Relaxed structures from a DFT study of Si on Ga's site at the As core of the Lomer edge dislocation in GaAs (F-43m)

They can include metastable forms and reference structures, such as a clean host or a free molecule. Learned potentials proposed many of the starting structures, and made any amorphous part.

The defect in the dipole's cell (As280Ga279Si, charge +1), relaxed in r2SCAN:
560
Lattice="19.9079 -20.1493 -2.0116 19.9108 20.1493 1.9971 0 0 16.0337" pbc="T T T"
Ga 19.946 -18.006 -0.007
As 22.039 -16.568 -0.009
As 18.067 -16.517 -0.008
Ga 20.435 -12.252 -0.008
Ga 24.426 -12.287 -0.01
Ga 16.543 -12.14 -0.006
Ga 12.63 -11.976 -0.005
As 26.508 -10.887 -0.012
As 18.53 -10.754 -0.007
As 22.449 -10.815 -0.01
As 10.615 -10.672 -0.004
As 14.637 -10.677 -0.006
Ga 8.633 -6.675 -0.003
Ga 12.597 -6.673 -0.005
Ga 16.495 -6.564 -0.006
Ga 20.362 -6.478 -0.008
Ga 24.362 -6.477 -0.011
Ga 28.438 -6.385 0.009
Ga 32.612 -6.385 0.008
As 10.615 -5.36 -0.004
As 6.728 -5.223 -0.004
As 14.502 -5.223 -0.005
As 18.353 -5.037 -0.008
As 22.314 -5.028 -0.01
As 26.345 -4.978 -0.019
As 34.704 -4.978 -0.02
As 30.525 -4.814 0.039
Ga 9.398 -1.236 -0.005
Ga 11.833 -1.236 -0.005
Ga 5.551 -0.823 -0.002
Ga 15.679 -0.822 -0.007
Ga 1.537 -0.745 -0.001
Ga 19.694 -0.745 -0.008
Ga 23.732 -0.7 -0.011
Ga 37.318 -0.7 -0.016
Ga 27.853 -0.623 -0.03
Ga 33.197 -0.623 -0.031
As 19.548 -19.407 1.997
Ga 18.287 -15.099 1.996
Ga 22.253 -15.144 1.996
As 20.324 -13.676 1.996
As 24.343 -13.739 1.995
As 16.476 -13.518 1.998
Ga 18.526 -9.361 1.997
Ga 22.446 -9.371 1.995
Ga 26.486 -9.406 1.994
Ga 10.615 -9.33 2
Ga 14.625 -9.332 1.998
As 8.606 -8.016 2.001
As 12.623 -8.015 1.999
As 16.576 -7.932 1.998
As 20.467 -7.9 1.996
As 24.458 -7.933 1.994
As 28.506 -7.889 1.993
Ga 10.615 -4.03 2
Ga 6.846 -3.864 2.001
Ga 14.386 -3.864 1.999
Ga 18.161 -3.627 1.997
Ga 22.136 -3.601 1.995
Ga 26.218 -3.551 1.994
Ga 34.833 -3.551 1.992
Si 30.525 -3.362 1.993
As 8.791 -2.509 2
As 12.439 -2.511 2
As 5.119 -2.214 2.003
As 16.111 -2.213 1.997
As 20.054 -2.15 1.996
As 24.073 -2.119 1.995
As 28.284 -2.064 1.993
As 32.765 -2.064 1.992
As 36.976 -2.118 1.99
Ga 8.18 1.909 2.002
Ga 13.051 1.909 1.998
Ga 4.05 2.096 2.003
Ga 17.182 2.096 1.996
Ga 21.195 2.143 1.996
Ga 25.136 2.2 1.996
Ga 35.915 2.201 1.99
Ga 28.791 2.688 1.993
Ga 32.263 2.69 1.992
As 10.616 3.105 2
As 6.237 3.466 2.001
As 14.995 3.466 1.998
As 19.101 3.581 1.997
As 23.073 3.63 1.996
As 26.768 3.934 1.994
As 34.285 3.936 1.992
As 30.526 4.28 1.993
Ga 8.597 7.713 2.001
Ga 12.636 7.713 1.999
Ga 16.715 7.861 1.997
Ga 20.707 7.896 1.996
Ga 24.598 8.007 1.995
Ga 28.511 8.173 1.994
As 10.617 9.239 1.998
As 14.633 9.262 1.997
As 18.692 9.333 1.998
As 22.612 9.395 1.995
As 26.504 9.471 1.995
Ga 24.647 13.585 1.995
Ga 16.78 13.672 1.997
Ga 20.779 13.671 1.997
As 18.827 15.121 1.996
As 22.788 15.112 1.996
As 30.525 -4.814 3.947
Ga 19.947 -18.005 4.001
As 22.04 -16.567 4
As 18.068 -16.517 3.999
Ga 20.435 -12.252 4
Ga 24.426 -12.287 4
Ga 16.543 -12.14 4.002
Ga 12.63 -11.976 4.003
As 26.508 -10.887 4
As 18.53 -10.754 4.002
As 22.449 -10.815 3.999
As 10.615 -10.673 4.004
As 14.637 -10.677 4.002
Ga 8.633 -6.675 4.005
Ga 12.597 -6.673 4.003
Ga 16.495 -6.564 4.002
Ga 20.362 -6.477 4
Ga 24.362 -6.477 4
Ga 28.438 -6.385 3.978
Ga 32.612 -6.385 3.977
As 10.614 -5.36 4.005
As 6.728 -5.223 4.005
As 14.502 -5.223 4.004
As 18.353 -5.037 4.001
As 22.314 -5.028 4.001
As 26.345 -4.978 4.006
As 34.704 -4.979 4.004
Ga 9.398 -1.236 4.005
Ga 11.833 -1.237 4.005
Ga 5.551 -0.823 4.007
Ga 15.679 -0.822 4.002
Ga 1.537 -0.745 4.008
Ga 19.694 -0.745 4.001
Ga 23.732 -0.7 4.001
Ga 37.318 -0.7 3.997
Ga 27.853 -0.624 4.017
Ga 33.197 -0.623 4.015
As 7.747 0.529 4.006
As 13.483 0.53 4.002
As 3.673 0.693 4.008
As 17.558 0.693 4
As 21.591 0.742 4
As 25.638 0.803 3.994
As 35.413 0.804 3.989
As 29.286 1.351 3.997
As 31.768 1.354 3.996
Ga 10.616 4.629 4.004
Ga 6.399 4.907 4.006
Ga 14.834 4.907 4.002
Ga 18.887 5.005 4.001
Ga 22.855 5.049 4
Ga 26.68 5.308 3.999
Ga 34.373 5.31 3.996
Ga 30.526 5.581 3.997
As 8.58 6.211 4.005
As 12.652 6.211 4.003
As 16.797 6.41 4.002
As 20.817 6.473 4.001
As 24.665 6.63 3.999
As 28.516 6.838 3.998
As 32.536 6.839 3.996
Ga 10.617 10.733 4.004
Ga 14.656 10.743 4.003
Ga 18.696 10.777 4.002
Ga 22.615 10.788 4
Ga 26.516 10.816 3.999
As 16.684 12.216 4.003
As 20.674 12.249 4.001
As 24.565 12.217 3.999
As 12.635 12.261 4.004
Ga 19.006 16.548 4.002
Ga 22.98 16.522 4.001
As 21.087 17.999 4.001
As 19.555 -19.405 6.006
Ga 18.288 -15.098 6.004
Ga 22.255 -15.143 6.004
As 20.325 -13.675 6.004
As 24.344 -13.738 6.004
As 16.476 -13.518 6.006
Ga 18.527 -9.361 6.006
Ga 22.448 -9.37 6.004
Ga 26.497 -9.39 5.998
Ga 10.615 -9.33 6.008
Ga 14.625 -9.332 6.007
As 8.606 -8.016 6.01
As 12.623 -8.015 6.008
As 16.577 -7.932 6.007
As 20.468 -7.9 6.005
As 24.46 -7.931 6.005
As 28.518 -7.863 5.996
Ga 10.615 -4.028 6.009
Ga 6.846 -3.862 6.01
Ga 14.385 -3.862 6.008
Ga 18.158 -3.625 6.006
Ga 22.125 -3.597 6.006
Ga 26.21 -3.519 6.011
Ga 34.84 -3.519 6.009
Ga 30.525 -3.321 6.001
As 8.791 -2.51 6.009
As 12.439 -2.511 6.009
As 5.121 -2.214 6.011
As 16.11 -2.213 6.006
As 20.047 -2.149 6.006
As 24.055 -2.118 6.006
As 36.994 -2.118 6.001
As 28.221 -2.025 6.014
As 32.829 -2.025 6.012
Ga 8.181 1.909 6.01
Ga 13.05 1.909 6.007
Ga 4.051 2.096 6.012
Ga 17.181 2.097 6.005
Ga 21.193 2.144 6.004
Ga 25.136 2.2 6.002
Ga 35.916 2.202 5.997
Ga 28.792 2.685 6.008
Ga 32.262 2.687 6.007
As 10.615 3.106 6.009
As 6.237 3.467 6.01
As 14.994 3.466 6.007
As 19.1 3.582 6.005
As 23.073 3.631 6.003
As 26.77 3.932 6.002
As 34.283 3.935 6
As 30.526 4.279 6
Ga 8.597 7.713 6.009
Ga 12.636 7.713 6.008
Ga 16.715 7.861 6.007
Ga 20.707 7.896 6.005
Ga 24.598 8.007 6.003
Ga 28.511 8.172 6.002
As 10.616 9.239 6.01
As 14.632 9.262 6.009
As 18.692 9.333 6.007
As 22.611 9.395 6.004
As 26.504 9.471 6.003
Ga 24.647 13.585 6.003
Ga 16.78 13.671 6.008
Ga 20.78 13.671 6.005
As 18.827 15.121 6.007
As 22.788 15.111 6.005
Ga 19.95 -18.003 8.01
As 22.043 -16.566 8.009
As 18.073 -16.513 8.009
Ga 20.436 -12.252 8.009
Ga 24.43 -12.282 8.006
Ga 16.544 -12.14 8.011
Ga 12.63 -11.977 8.012
As 26.513 -10.879 8.005
As 18.53 -10.754 8.01
As 22.45 -10.814 8.008
As 10.615 -10.673 8.013
As 14.637 -10.678 8.011
Ga 8.633 -6.674 8.014
Ga 12.597 -6.673 8.011
Ga 16.495 -6.564 8.011
Ga 20.363 -6.477 8.009
Ga 24.371 -6.47 8.008
Ga 28.465 -6.372 8.005
Ga 32.585 -6.372 8.005
As 10.614 -5.36 8.013
As 6.728 -5.223 8.014
As 14.502 -5.223 8.012
As 18.353 -5.037 8.009
As 22.314 -5.028 8.009
As 26.352 -4.976 8.009
As 34.698 -4.976 8.007
As 30.525 -4.85 7.991
Ga 9.398 -1.237 8.013
Ga 11.833 -1.237 8.013
Ga 5.554 -0.822 8.016
Ga 15.676 -0.822 8.01
Ga 1.542 -0.743 8.017
Ga 19.689 -0.743 8.01
Ga 23.723 -0.698 8.01
Ga 37.328 -0.697 8.005
Ga 27.813 -0.611 8.016
Ga 33.237 -0.611 8.014
As 7.749 0.53 8.015
As 13.481 0.53 8.011
As 3.677 0.694 8.017
As 17.554 0.694 8.009
As 21.584 0.744 8.009
As 25.62 0.815 8.009
As 35.431 0.816 8.004
As 29.284 1.344 8.008
As 31.77 1.347 8.007
Ga 10.616 4.631 8.013
Ga 6.4 4.909 8.015
Ga 14.832 4.908 8.011
Ga 18.886 5.006 8.01
Ga 22.854 5.05 8.007
Ga 26.679 5.307 8.007
Ga 34.373 5.309 8.005
Ga 30.526 5.58 8.005
As 8.58 6.213 8.014
As 12.652 6.213 8.013
As 16.796 6.41 8.012
As 20.816 6.473 8.009
As 24.665 6.63 8.007
As 28.516 6.837 8.006
As 32.536 6.838 8.004
Ga 10.617 10.748 8.009
Ga 14.644 10.759 8.007
Ga 18.694 10.778 8.011
Ga 22.614 10.788 8.008
Ga 26.516 10.816 8.007
As 16.682 12.218 8.013
As 20.673 12.249 8.01
As 24.565 12.217 8.008
As 12.624 12.286 8.007
Ga 22.984 16.524 8.01
Ga 19.017 16.552 8.013
As 21.094 18 8.01
As 19.555 -19.405 10.014
Ga 18.288 -15.097 10.015
Ga 22.256 -15.141 10.013
As 20.326 -13.675 10.014
As 24.347 -13.734 10.012
As 16.477 -13.518 10.015
Ga 18.527 -9.36 10.014
Ga 22.45 -9.368 10.012
Ga 26.498 -9.391 10.011
Ga 30.525 -9.399 10.01
Ga 10.615 -9.33 10.017
Ga 14.625 -9.332 10.015
As 8.606 -8.016 10.018
As 12.623 -8.015 10.016
As 16.576 -7.932 10.015
As 20.468 -7.9 10.013
As 24.461 -7.93 10.011
As 28.512 -7.87 10.01
Ga 10.615 -4.028 10.017
Ga 6.846 -3.863 10.018
Ga 14.385 -3.863 10.016
Ga 18.157 -3.625 10.013
Ga 22.124 -3.596 10.012
Ga 26.213 -3.517 10.01
Ga 34.838 -3.517 10.009
Ga 30.525 -3.352 10.009
As 8.791 -2.51 10.017
As 12.439 -2.512 10.017
As 5.122 -2.214 10.02
As 16.109 -2.213 10.014
As 20.046 -2.149 10.013
As 24.054 -2.118 10.012
As 36.996 -2.118 10.007
As 28.219 -2.024 10.01
As 32.831 -2.024 10.009
Ga 8.182 1.91 10.019
Ga 13.05 1.91 10.015
Ga 4.053 2.098 10.021
Ga 17.179 2.098 10.014
Ga 21.19 2.145 10.013
Ga 25.128 2.208 10.012
Ga 35.924 2.209 10.007
Ga 28.793 2.686 10.01
Ga 32.261 2.687 10.009
As 10.616 3.107 10.018
As 6.239 3.468 10.019
As 14.992 3.468 10.016
As 19.097 3.583 10.015
As 23.068 3.635 10.013
As 26.769 3.933 10.011
As 34.283 3.935 10.009
As 30.526 4.281 10.01
Ga 8.599 7.719 10.017
Ga 12.634 7.719 10.015
Ga 16.711 7.867 10.014
Ga 20.706 7.896 10.013
Ga 24.597 8.007 10.012
Ga 28.511 8.171 10.01
As 10.617 9.247 10.016
As 14.628 9.27 10.014
As 18.691 9.334 10.015
As 22.611 9.395 10.012
As 26.503 9.47 10.011
Ga 24.647 13.585 10.012
Ga 16.772 13.679 10.017
Ga 20.778 13.672 10.014
As 18.827 15.121 10.015
As 22.788 15.111 10.013
Ga 19.947 -18.005 12.018
As 22.041 -16.567 12.017
As 18.068 -16.517 12.019
Ga 20.436 -12.251 12.018
Ga 24.43 -12.282 12.017
Ga 16.544 -12.14 12.019
Ga 12.63 -11.976 12.02
As 26.513 -10.879 12.017
As 18.531 -10.754 12.019
As 22.45 -10.814 12.016
As 10.615 -10.672 12.021
As 14.637 -10.677 12.019
Ga 8.633 -6.674 12.022
Ga 12.597 -6.673 12.02
Ga 16.495 -6.564 12.019
Ga 20.363 -6.477 12.016
Ga 24.371 -6.47 12.014
Ga 28.466 -6.372 12.015
Ga 32.585 -6.372 12.014
As 10.614 -5.361 12.021
As 6.728 -5.223 12.022
As 14.502 -5.223 12.02
As 18.353 -5.037 12.017
As 22.314 -5.028 12.015
As 26.352 -4.976 12.012
As 34.698 -4.976 12.01
As 30.525 -4.849 12.028
Ga 9.398 -1.237 12.021
Ga 11.833 -1.237 12.021
Ga 5.554 -0.822 12.023
Ga 15.676 -0.822 12.018
Ga 1.542 -0.743 12.024
Ga 19.689 -0.743 12.017
Ga 23.723 -0.698 12.014
Ga 37.328 -0.697 12.009
Ga 27.813 -0.611 12.005
Ga 33.237 -0.611 12.003
As 7.749 0.53 12.023
As 13.481 0.53 12.019
As 3.677 0.694 12.025
As 17.554 0.694 12.017
As 21.584 0.743 12.017
As 25.62 0.815 12.015
As 35.431 0.816 12.01
As 29.284 1.344 12.012
As 31.77 1.347 12.011
Ga 10.616 4.634 12.021
Ga 6.401 4.911 12.023
Ga 14.831 4.91 12.02
Ga 18.885 5.008 12.018
Ga 22.853 5.05 12.019
Ga 26.679 5.307 12.015
Ga 34.374 5.309 12.012
Ga 30.526 5.581 12.014
As 8.581 6.216 12.022
As 12.651 6.216 12.021
As 16.794 6.414 12.019
As 20.815 6.474 12.019
As 24.665 6.63 12.016
As 28.516 6.837 12.015
As 32.536 6.838 12.014
Ga 14.644 10.758 12.02
Ga 18.692 10.78 12.019
Ga 22.614 10.788 12.017
Ga 26.516 10.816 12.015
As 16.681 12.219 12.02
As 20.673 12.249 12.018
As 24.565 12.217 12.016
As 12.629 12.279 12.021
Ga 22.985 16.524 12.018
Ga 19.018 16.553 12.019
As 21.096 18.001 12.018
As 19.548 -19.407 14.022
Ga 18.287 -15.098 14.022
Ga 22.254 -15.143 14.021
As 20.325 -13.676 14.021
As 24.344 -13.739 14.019
As 16.476 -13.518 14.023
Ga 18.527 -9.36 14.023
Ga 22.448 -9.37 14.02
Ga 26.498 -9.39 14.023
Ga 10.615 -9.33 14.025
Ga 14.625 -9.331 14.023
As 8.606 -8.016 14.026
As 12.623 -8.015 14.024
As 16.577 -7.932 14.023
As 20.468 -7.9 14.021
As 24.46 -7.931 14.017
As 28.518 -7.863 14.024
Ga 10.615 -4.028 14.025
Ga 6.846 -3.863 14.026
Ga 14.385 -3.862 14.024
Ga 18.158 -3.625 14.021
Ga 22.125 -3.597 14.018
Ga 26.21 -3.519 14.01
Ga 34.84 -3.519 14.009
Ga 30.525 -3.32 14.018
As 8.791 -2.51 14.025
As 12.439 -2.511 14.025
As 5.121 -2.214 14.027
As 16.11 -2.213 14.022
As 20.047 -2.149 14.021
As 24.055 -2.118 14.018
As 36.994 -2.118 14.014
As 28.221 -2.025 14.007
As 32.829 -2.025 14.005
Ga 8.181 1.91 14.027
Ga 13.05 1.91 14.023
Ga 4.051 2.097 14.029
Ga 17.181 2.097 14.022
Ga 21.193 2.144 14.021
Ga 25.136 2.2 14.023
Ga 35.916 2.202 14.017
Ga 28.792 2.685 14.012
Ga 32.262 2.687 14.011
As 10.616 3.107 14.025
As 6.238 3.467 14.027
As 14.994 3.467 14.023
As 19.099 3.583 14.022
As 23.073 3.631 14.023
As 26.77 3.932 14.019
As 34.283 3.935 14.017
As 30.526 4.279 14.019
Ga 8.599 7.72 14.027
Ga 12.634 7.719 14.026
Ga 16.711 7.867 14.025
Ga 20.706 7.897 14.022
Ga 24.598 8.008 14.02
Ga 28.511 8.173 14.019
As 10.617 9.248 14.026
As 14.628 9.27 14.026
As 18.691 9.335 14.023
As 22.611 9.395 14.021
As 26.503 9.471 14.02
Ga 24.647 13.585 14.02
Ga 16.772 13.679 14.023
Ga 20.778 13.672 14.022
As 18.827 15.121 14.022
As 22.788 15.111 14.021
As 7.747 0.529 16.031
As 13.483 0.53 16.027
As 3.673 0.693 16.033
As 17.557 0.693 16.026
As 21.591 0.742 16.025
As 25.638 0.803 16.03
As 35.413 0.804 16.025
As 29.286 1.351 16.023
As 31.768 1.354 16.022
Ga 10.616 4.631 16.03
Ga 6.4 4.909 16.031
Ga 14.833 4.908 16.028
Ga 18.887 5.006 16.026
Ga 22.855 5.05 16.026
Ga 26.68 5.308 16.023
Ga 34.373 5.31 16.021
Ga 30.526 5.581 16.022
As 8.58 6.213 16.029
As 12.652 6.212 16.028
As 16.797 6.41 16.027
As 20.817 6.473 16.026
As 24.665 6.63 16.024
As 28.516 6.838 16.023
As 32.536 6.839 16.021
Ga 10.617 10.748 16.033
Ga 14.644 10.759 16.033
Ga 18.694 10.778 16.027
Ga 22.615 10.788 16.025
Ga 26.516 10.817 16.024
As 16.682 12.218 16.026
As 20.673 12.249 16.026
As 24.565 12.217 16.024
As 12.624 12.286 16.035
Ga 22.984 16.524 16.025
Ga 19.017 16.552 16.025
As 21.094 18 16.025
